Simulation summary

DFT-r2SCAN predicts that PdLa$_3$ (space group Pnma) has a formation energy of -0.44 eV/atom. r2SCAN+rVV10 gives PuLiKCl$_5$ (space group C2/c) a formation energy of -2.32 eV/atom.